First-principles data

We ran SCAN+rVV10 on BiSeO (I4/mmm) (remark: doubtful) and found that its hole effective mass mh* harmonically averaged over directions is 0.609 mₑ.
When ScGaAlN3 (P3m1) is calculated with LDA, the hole effective mass mh* harmonically averaged over directions is 0.673 mₑ.
When ScInAl2N4 (P2/m) is calculated with TASK (remark: doubtful), the hole effective mass mh* harmonically averaged over directions is 0.585 mₑ.
We ran LDA on K2MgZnF6 (Fm-3m) (remark: doubtful) and found that its hole effective mass mh* harmonically averaged over directions is 4.561 mₑ.
We ran PBEsol on Y2SSe2 (Immm) and found that its hole effective mass mh* harmonically averaged over directions is 0.385 mₑ, its modulus of rigidity (Hill average) is 26.03 GPa, its VRH Young's modulus is 65.99 GPa, its Poisson's ratio (Hill) is 0.268 and its vL (polycrystal) is 4.245 km s⁻¹.
When PbSbO2I (P21/m) is calculated with r²SCAN (remark: doubtful), the hole effective mass mh* harmonically averaged over directions is 1.203 mₑ.
We ran PBEsol on Na3LiSr2Se4 (Cm) and found that its hole effective mass mh* harmonically averaged over directions is 0.637 mₑ, its modulus of rigidity (Hill average) is 18.93 GPa, its VRH Young's modulus is 47.53 GPa, its highest phonon frequency at q = 0 for the cell used in the calculation is 302.6 cm^-1, its mixing energy relative to Li2SrSe2 and Na2SrSe2 in the P-3m1 structure is 15.51 meV/atom and its Poisson's ratio (Hill) is 0.255.
When BaHfAs2O8 (P-3) is calculated with r²SCAN (remark: doubtful), the hole effective mass mh* harmonically averaged over directions is 2.087 mₑ.